Q: What does LAK on r2SCAN geometries give for an O atom (bonded to 1 In and 2 Zn; 2.90 Å from the defect) at an O vacancy holding one H (charge -1; as H on metal; the missing O was bonded to 1 Ga and 3 Zn; nearest metals Ga at 1.7 Å, Zn at 1.8 Å, Zn at 2.1 Å, Ga at 3.7 Å and In at 3.7 Å) in low-density a-InGaZnO4 model with ρ = 4.75 g·cm⁻³ (remark: such values missed their lab check; a learned potential made the glass; it may ionize in a larger cell; metals trap two of the electrons, and in HSE06 such forms are almost never as stable as charge +1)?
A: The quadrupole coupling C_Q of ¹⁷O is 4.41 MHz.

Q: What does HSE06 on r2SCAN geometries give for an O atom (bonded to 3 Ga; 3.76 Å from the defect) at interstitial H (charge -1; as H on metal; nearest metals Ga at 1.5 Å, Ga at 1.9 Å, Ga at 2.9 Å, Ga at 3.2 Å and Ga at 3.3 Å) in amorphous Ga2O3 (remark: such values missed their lab check; a learned potential made the glass; usually not the lowest form at this charge)?
A: The quadrupole coupling C_Q of ¹⁷O is 6.48 MHz.

Task: estimate the HSE06 on r2SCAN geometries result for an O atom (bonded to 1 In, 2 Ga and 1 Zn; 3.90 Å from the defect) at interstitial H (charge -1; as H on metal; nearest metals Zn at 1.6 Å, In at 2.0 Å, In at 3.3 Å, Ga at 3.4 Å and In at 3.6 Å) in amorphous In-Ga-Zn oxide (In:Ga:Zn = 2:2:1) (remark: such values missed their lab check; a learned potential made the glass; usually not the lowest form at this charge; includes a lasting rearrangement of the glass).
Answer: quadrupole coupling C_Q of ¹⁷O -2.57 MHz

Q: What does DFT (r2SCAN) give for an O atom (bonded to 1 In, 1 Ga and 2 Zn; 2.23 Å from the defect) at an O vacancy holding two H (charge 0; as two H on metals; the missing O was bonded to 1 Ga and 3 Zn; nearest metals Zn at 1.7 Å, Zn at 1.9 Å, Zn at 1.9 Å, Ga at 2.4 Å and In at 3.5 Å) in amorphous In-Ga-Zn-O (In:Ga:Zn = 1:2:1) (remark: such values missed their lab check; a learned potential made the glass; includes a lasting rearrangement of the glass)?
A: The quadrupole coupling C_Q of ¹⁷O is 3.84 MHz and the field-gradient asymmetry η is 0.37.

Task: estimate the HSE06 on r2SCAN geometries result for an O atom (bonded to 4 In; 3.49 Å from the defect) at an O vacancy (charge +2; the missing O was bonded to 3 In; nearest metals In at 2.2 Å, In at 2.4 Å, In at 2.6 Å, In at 3.2 Å and In at 3.6 Å) in non-crystalline In2O3 (remark: such values missed their lab check; a learned potential made the glass).
Answer: quadrupole coupling C_Q of ¹⁷O 2.31 MHz

Task: estimate the HSE06 on r2SCAN geometries result for an O atom (bonded to 2 In, 1 Ga and 1 Zn; 3.87 Å from the defect) at interstitial H (charge -1; as a hydroxyl; nearest metals Zn at 2.3 Å, Zn at 2.4 Å, Ga at 2.5 Å, Ga at 2.6 Å and In at 2.6 Å) in amorphous In-Ga-Zn oxide (In:Ga:Zn = 3:1:1) (remark: such values missed their lab check; a learned potential made the glass; it may ionize in a larger cell; metals trap two of the electrons, and in HSE06 such forms are almost never as stable as charge +1).
Answer: quadrupole coupling C_Q of ¹⁷O 2.00 MHz

Q: What does DFT (r2SCAN) give for an O atom (bonded to 3 In; to 2 In and 1 Zn without the defect; 3.53 Å from the defect) at an O vacancy (charge +2; the missing O was bonded to 1 In and 3 Zn; nearest metals Zn at 1.8 Å, Zn at 2.7 Å, In at 3.1 Å, Zn at 3.5 Å and Ga at 3.6 Å) in amorphous In-Ga-Zn-O (In:Ga:Zn = 2:1:2) (remark: such values missed their lab check; a learned potential made the glass; includes a lasting rearrangement of the glass; the sign means little, as η is near 1)?
A: The quadrupole coupling C_Q of ¹⁷O is -4.65 MHz and the field-gradient asymmetry η is 0.97.

Q: What does LAK on r2SCAN geometries give for an O atom (bonded to 4 Zn; 3.13 Å from the defect) at an O vacancy holding one H (charge -1; as H on metal; the missing O was bonded to 1 In and 3 Zn; nearest metals In at 1.4 Å, Zn at 1.8 Å, Zn at 2.1 Å, Zn at 2.7 Å and Zn at 3.3 Å) in amorphous InZnO_x (In/Zn = 1/3) (remark: such values missed their lab check; a learned potential made the glass; it may ionize in a larger cell; metals trap two of the electrons, and in HSE06 such forms are almost never as stable as charge +1)?
A: The quadrupole coupling C_Q of ¹⁷O is -2.14 MHz.